Computed values

Calculations on monoclinic digallium trisulfide with PET-OMat-S (machine-learned potential) yield a lowest zone-centre optic mode frequency (negative when imaginary) of 76.37 1/cm.
Calculations on trigonal YLaAl2Si2 (space group P-3m1, #164) with DFT (PBEsol) yield a lowest zone-centre optic mode frequency (negative when imaginary) of 114.9 1/cm, a phonon-limited basal-plane resistivity at 300 K of 21.92 micro-ohm cm, a c-axis ρe-ph at 300 K of 35.25 micro-ohm cm, a total EPC strength λ of 0.172 and a conduction-electron mean free path at 300 K of 14.89 nm.
Calculations on MgHg3S4 (space group P3m1) (+2.25% shear strain between [1-100] and [0001]) with MACE-MPA-0 (machine-learned potential) yield a lowest zone-centre optic mode frequency (negative when imaginary) of 21.99 1/cm.
With DFT (PBEsol), we obtain for monoclinic Cu2HgTiSSe3 (space group Cm, #8) (strained +3% in shear between [001] and [010]) a lowest zone-centre optic mode frequency (negative when imaginary) of 33.27 1/cm.
Calculations on cubic MgYCu4 (space group F-43m, #216) with MACE-MPA-0 (machine-learned potential) yield a lowest zone-centre optic mode frequency (negative when imaginary) of 101.1 1/cm.
Calculations on monoclinic ordered Sr0.5Ca0.5YAu2Zn2 (space group C2/m, #12) (under biaxial strain of +1.2% in the (001) plane) with DFT (r2SCAN) yield a lowest zone-centre optic mode frequency (negative when imaginary) of 44.20 1/cm.
With HSE06+D3(BJ), we obtain for trigonal Zr3TeSe5 (space group P31m, #157) a lowest zone-centre optic mode frequency (negative when imaginary) of 71.00 1/cm.
With MACE-MPA-0 (machine-learned potential), we obtain for rhombohedral RbK2LaI6 (space group R3, #146) a lowest zone-centre optic mode frequency (negative when imaginary) of 21.54 1/cm.
With DFT (PBEsol), we obtain for rhombohedral aluminium nitride (space group R3m, #160) (pressure: 2.5 GPa) a lowest zone-centre optic mode frequency (negative when imaginary) of 136.3 1/cm, a lattice thermal conductivity at 300 K, averaged over x, y and z of 221.3 W m⁻¹ K⁻¹, a phonon thermal conductivity perpendicular to the c-axis at 300 K of 244.3 W m⁻¹ K⁻¹ and an average lattice thermal conductivity of the isotopically pure crystal at 300 K of 221.6 W m⁻¹ K⁻¹. Experimentally, AlN (2H, P63mc) at ambient pressure has a thermal conductivity of 2.85 W/(cm K). Experimentally, AlN (phase not stated) at ambient pressure has a thermal conductivity of 266 W/(m K) (ceramic, 293 K, sintered 96 h at 1900 C with Y2O3, grain boundary phase eliminated, 0.04 wt% O, laser flash).
With SevenNet-0 (machine-learned potential), we obtain for PdAu2Zn2 (space group R-3m) (at 6 GPa) a lowest zone-centre optic mode frequency (negative when imaginary) of 72.74 1/cm.
With DFT (PBEsol), we obtain for rhombohedral ordered AlP0.6As0.4 (space group R3m, #160) (under biaxial strain of +1.2% in the (0001) plane) a lowest zone-centre optic mode frequency (negative when imaginary) of 55.45 1/cm, a lattice thermal conductivity at 300 K, averaged over x, y and z of 41.44 W m⁻¹ K⁻¹, a phonon thermal conductivity perpendicular to the c-axis at 300 K of 49.12 W m⁻¹ K⁻¹ and an average lattice thermal conductivity of the isotopically pure crystal at 300 K of 41.44 W m⁻¹ K⁻¹.
Calculations on orthorhombic Au3SF2 (space group Immm, #71) with rVV10 yield a lowest zone-centre optic mode frequency (negative when imaginary) of -85.05 1/cm.
Calculations on tetragonal Mg2AuGaSe4 (space group I-42m, #121) (pressure: 6 GPa) with PET-OMat-S+D3(BJ) (machine-learned potential) yield a lowest zone-centre optic mode frequency (negative when imaginary) of -36.10 1/cm.
Calculations on 2H delafossite AuAlO2 with DFT (r2SCAN) yield a lowest zone-centre optic mode frequency (negative when imaginary) of 58.99 1/cm.
With DFT (r2SCAN), we obtain for BaMgAsBr (space group P4/nmm) (+1% biaxial strain in the (110) plane) a lowest zone-centre optic mode frequency (negative when imaginary) of 37.99 1/cm, an average high-frequency dielectric constant of 6.199 and a long-wavelength index of refraction (isotropic average) of 2.490.
With DFT (PBEsol), we obtain for Ni2PtAl3 (space group Cmmm) a lowest zone-centre optic mode frequency (negative when imaginary) of 90.11 1/cm.
Calculations on HgZn4Se2Te3 (space group R3m) with PET-MAD-S 1.6+D3(BJ) (machine-learned potential) yield a lowest zone-centre optic mode frequency (negative when imaginary) of 23.67 1/cm.
With DFT (PBEsol), we obtain for tetragonal Mg2AgAlSe4 (space group I-42m, #121) (under biaxial strain of +2.4% in the (001) plane) a lowest zone-centre optic mode frequency (negative when imaginary) of 43.47 1/cm, an average high-frequency dielectric constant of 5.876, a long-wavelength index of refraction (isotropic average) of 2.424 and a Δn (ne − no) of -0.090.
Calculations on monoclinic ordered Mg0.6Zn0.4O (space group C2/m, #12) (under biaxial strain of -0.75% in the (010) plane) with DFT (r2SCAN) yield a lowest zone-centre optic mode frequency (negative when imaginary) of 141.8 1/cm.
With DFT (PBEsol), we obtain for MgHg4Se2Te3 (space group R3m) a lowest zone-centre optic mode frequency (negative when imaginary) of 16.08 1/cm.
With DFT (PBEsol), we obtain for K2ThGeSeS3 (space group Pm) a lowest zone-centre optic mode frequency (negative when imaginary) of -81.37 1/cm, an average high-frequency dielectric constant of 6.346 and a long-wavelength index of refraction (isotropic average) of 2.519.
With PET-MAD-S 1.6 (machine-learned potential), we obtain for Nb7Ta (space group I4/mmm) a lowest zone-centre optic mode frequency (negative when imaginary) of 85.86 1/cm.
Calculations on tetragonal SrPdGe3 (space group I4mm, #107) (pressure: 5 GPa) with hybrid DFT (HSE06) yield a lowest zone-centre optic mode frequency (negative when imaginary) of 98.40 1/cm.
With DFT (PBEsol), we obtain for orthorhombic BaGe2F6 (space group Immm, #71) a lowest zone-centre optic mode frequency (negative when imaginary) of -137.8 1/cm, an average high-frequency dielectric constant of 3.216 and a long-wavelength index of refraction (isotropic average) of 1.793.